Calculated properties

- Fe3NiIr4 in I4/mmm: r²SCAN net magnetic moment 0.00 μB per atom
- Cs2CoSe2 in Ibam: r2SCAN+rVV10 distance to the next valence band of its spin 0.00 eV
- Ba$_2$PtO$_4$ in #142: r2SCAN shifted to the HSE06 gap refractive index at 589 nm (across c) 4.03, refractive index at 589 nm (along c) 2.48
- NaMgF$_3$ (sodium magnesium fluoride) in #63: r²SCAN mean Bader charge (Na) 0.90 e, mean Bader charge (Mg) 1.79 e, mean Bader charge (F) -0.90 e
- C20H18N4 in P-1: r2SCAN+rVV10 nearest neighbours (C–H) 1.08 Å, nearest neighbours (C–N) 1.28 Å, nearest neighbours (C–C) 1.38 Å
- Rh$_2$Zr$_2$O$_7$ in #227: HSE06 calculated band gap 2.92 eV
- TiNbSn$_2$Sb$_2$ in #99: r²SCAN reflectance (450 nm) 55 %, reflectance (550 nm) 51 %, reflectance (633 nm) 51 %, reflectance (650 nm) 51 %
- RbInSiO$_4$ in #159: r²SCAN nearest neighbours (Si–O) 1.62 Å, nearest neighbours (In–O) 2.03 Å, nearest neighbours (Rb–O) 3.01 Å
- La$_2$MgAu$_4$Ga$_3$ in #115: r²SCAN permittivity at 633 nm (ε1) -4.7, permittivity at 633 nm (ε2) 17
- CrP$_3$O$_9$ (chromium metaphosphate) in #15: r2SCAN+U mean Bader basin volume (Cr) 7.5 Å³, mean Bader basin volume (P) 2.8 Å³, mean Bader basin volume (O) 15.6 Å³
- C$_{14}$H$_{15}$ClCuN$_2$O$_7$ in #2: r2SCAN+rVV10 net magnetic moment 0.03 μB per atom
- YInBi$_2$ in #123: r2SCAN+rVV10 volume 27.9 Å³ per atom